Calculations on Ni (001)/rutile-type SnO2 (110) with r2SCAN+rVV10 yield an interface spacing of 1.50 Å.
Calculations on Ir (111)/BaO-terminated cubic perovskite-type BaZrO3 (001) with r2SCAN+rVV10 yield an interface spacing of 2.62 Å.
Calculations on Li(110) on AlN(11−20) (wurtzite structure) with r2SCAN+rVV10 yield an interface spacing of 1.60 Å.
Calculations on Os(0001) on PbO(001) (litharge structure) with r2SCAN+rVV10 yield an interface spacing of 2.57 Å.
Calculations on Pd (111)/Si-terminated A15-type V3Si (111) with r2SCAN+rVV10 yield an interface spacing of 1.48 Å.
Calculations on Cu(001) on Al-ended Nb2AlC(0001) (211 MAX structure) with r2SCAN+rVV10 yield an interface spacing of 1.91 Å.
With r2SCAN+rVV10, we obtain for Cr (110)/scheelite-type CaMoO4 (112) an interface spacing of 1.12 Å.
Calculations on Cd(0001) on AlF3(01−12) (rhombohedral trifluoride structure) with r2SCAN+rVV10 yield an interface spacing of 2.65 Å.
Calculations on CuAu (101)/Al2O3 (100) (β-gallia type) with r2SCAN+rVV10 yield an interface spacing of 2.58 Å.
With r2SCAN+rVV10, we obtain for Ir (111)/M′-fergusonite-type YTaO4 (010) an interface spacing of 2.11 Å.
Calculations on Cu (111)/β-YF3-type YF3 (010) with r2SCAN+rVV10 yield an interface spacing of 2.44 Å.
With r2SCAN+rVV10, we obtain for NiAl(110) on SrF2(111) (fluorite structure) an interface spacing of 2.17 Å.
With r2SCAN+rVV10, we obtain for CuAu(101) on SnO2-ended BaSnO3(001) (cubic perovskite structure) an interface spacing of 2.19 Å.
With r2SCAN+rVV10, we obtain for Ir(001) on LaOCl(001) (matlockite structure) an interface spacing of 2.36 Å.
With r2SCAN+rVV10, we obtain for Pt3Sn (111)/BN (0001) (layered boron nitride type) an interface spacing of 3.45 Å.
Calculations on Fe (110)/HfO2 (−111) (baddeleyite type) with r2SCAN+rVV10 yield an interface spacing of 1.46 Å.
Calculations on Rh(111) on MgSiN2(100) (β-NaFeO2 structure) with r2SCAN+rVV10 yield an interface spacing of 1.80 Å.
Calculations on Au (111)/scheelite-type SrMoO4 (001) with r2SCAN+rVV10 yield an interface spacing of 2.53 Å.
With r2SCAN+rVV10, we obtain for Pd (111)/Al-terminated 211 MAX-type Ti2AlN (0001) an interface spacing of 2.06 Å.
Calculations on Cr (110)/A-type sesquioxide-type La2O3 (0001) with r2SCAN+rVV10 yield an interface spacing of 1.39 Å.
Calculations on Pt (001)/TiO2 (101) (rutile type) with r2SCAN+rVV10 yield an interface spacing of 1.64 Å.
Calculations on Au (111)/Ga2O3 (010) (β-gallia type) with r2SCAN+rVV10 yield an interface spacing of 2.21 Å.
With r2SCAN+rVV10, we obtain for Sr (111)/B-type pentoxide-type Ta2O5 (100) an interface spacing of 1.60 Å.
With r2SCAN+rVV10, we obtain for Sn(100) on TiO2(001) (brookite structure) an interface spacing of 2.28 Å.
With r2SCAN+rVV10, we obtain for TiN (001)/fluorite-type ThO2 (111) an interface spacing of 2.22 Å.
With r2SCAN+rVV10, we obtain for W (110)/Sr-terminated orthorhombic perovskite-type SrSnO3 (010) an interface spacing of 2.25 Å.
Calculations on Au (111)/C (0001) (graphite type) with r2SCAN+rVV10 yield an interface spacing of 3.40 Å.
Calculations on Cu(111) on SiC(11−20) (4H structure) with r2SCAN+rVV10 yield an interface spacing of 1.84 Å.
Calculations on Au (001)/wurtzite-type AlN (11−20) with r2SCAN+rVV10 yield an interface spacing of 2.08 Å.
With r2SCAN+rVV10, we obtain for CoAl(110) on C(0001) (graphite structure) an interface spacing of 3.67 Å.
Calculations on Cd(0001) on SrMoO4(112) (scheelite structure) with r2SCAN+rVV10 yield an interface spacing of 2.13 Å.
Calculations on CuPd (110)/rock salt-type SrO (001) with r2SCAN+rVV10 yield an interface spacing of 2.46 Å.